Calculated properties

crystal & space group & case & method & remark & mean atomic volume [Å^3/atom] \\
\hline
Pu2C3-type Y$_2$C$_3$ & - & -2% uniaxial strain parallel to [110] & DFT (PBEsol) & - & 13.4 \\
La2Pd4Al3Si & P-4m2 & - & SevenNet-0 (machine-learned potential) & - & 19.7 \\
GaBN$_2$ & #187 & under 3 GPa pressure & r2SCAN+D3(BJ) & - & 11.6 \\
Zn$_2$SbMn$_3$O$_8$ & #166 & - & DFT (PBEsol) & not the ground state & 11.5 \\
Sn$_6$H$_{16}$O$_4$P$_2$ & #2 & - & rVV10 & - & 15.0 \\
Nb$_7$V & #123 & - & PET-OMat-S (machine-learned potential) & - & 17.7 \\
Ni$_2$NpGe$_2$ & #123 & +0.5% uniaxial strain parallel to [001] & SevenNet-l3i5 (machine-learned potential) & - & 16.3 \\
kesterite ZnCu$_2$GeTe$_4$ & - & +1% uniaxial strain parallel to [001] & r2SCAN meta-GGA & - & 27.3 \\